DFT results

| formula | symmetry | system | method | result |
|---|---|---|---|---|
| Al₃CuHf₂Ir₂Zr | Amm2 | - | r2SCAN meta-GGA | plasma energy 3.54 eV; rms Fermi velocity ⟨v_F²⟩^(1/2) 5.63 ×10⁵ m/s; electrical resistivity times electron MFP 25.4 ×10⁻¹⁶ Ω m²; ω_p,min 1.22 eV; Drude plasma energy (maximum over directions) 5.87 eV; ρλ product along the best axis 9.87 ×10⁻¹⁶ Ω m² |
| LaMg₆Sn₆ | Immm | - | r2SCAN meta-GGA | Sn 5p orbital occupancy per atom 3.4; centre of gravity of the occupied Sn 5p states with respect to the Fermi energy -2.49 eV |
| B₄VW₃ | Pmm2 | - | r2SCAN meta-GGA | elastic shear modulus 218 GPa; E 540 GPa; ν 0.24; density ρ 13.4 g/cm3; B 343 GPa; A^U 0.15 |
| Ca₂MgSn₂ | P4/mbm | - | r2SCAN meta-GGA | electronic DOS at the Fermi energy 0.33 per eV per atom |
| Ca₆N₂P | C2/m | - | r2SCAN meta-GGA | elastic shear modulus 29.7 GPa; E 73.4 GPa; ν 0.24; density ρ 2.26 g/cm3; B 46.1 GPa; A^U 0.80 |
| CuMnO₄Pd | Imma | - | r²SCAN+U | K_0 164 GPa |
| Ca₄Zn | P-42₁c | - | r2SCAN meta-GGA | abs. cross section per particle volume (small sphere in water, 400–700 nm) 66 μm²/μm³; abs. cross section per particle volume (small sphere in water, 700–1350 nm) 4.7 μm²/μm³ |
| Sc4Pd5Cu | P4/mmm | - | r2SCAN meta-GGA | plasma energy 5.50 eV; rms Fermi velocity ⟨v_F²⟩^(1/2) 6.03 ×10⁵ m/s; electrical resistivity times electron MFP 10.2 ×10⁻¹⁶ Ω m²; ω_p,min 5.41 eV; Drude plasma energy (maximum over directions) 5.54 eV; ρλ product along the best axis 9.89 ×10⁻¹⁶ Ω m² |
| Al₂FeRh | P4/mmm | - | r2SCAN meta-GGA | CIELAB lightness L* 75; CIELAB red-green coordinate a* 3; b* (CIELAB color) 4; chroma C* 5 |
| LiSrSbS3 | P21/c | 121Sb Mössbauer spectrum | r2SCAN meta-GGA | Sb Mössbauer shift δ (w.r.t. InSb) -3.89 mm/s; nuclear quadrupole coupling constant of antimony 10.43 mm/s; electric field gradient V_zz at Sb -23.8 ×10²¹ V/m²; Sb quadrupolar asymmetry parameter η_Q 0.34 |
| C₄H₁₄Cl₄CuN₂ | P2₁/c | - | r²SCAN+rVV10 | average Bader volume per N atom 12.5 Å³; average Bader volume per H atom 4.6 Å³; average Bader volume per Cu atom 11.6 Å³; average Bader volume per C atom 8.1 Å³; average Bader volume per Cl atom 28.9 Å³ |
| Ba2TeSe4 | P21/m | - | r²SCAN+rVV10 shifted to the HSE06 gap | n(589 nm) at 27° from c 3.20; refractive index n_b at 589 nm 3.53; refractive index for 589 nm light polarised at an angle of 45° to the a-axis 4.29 |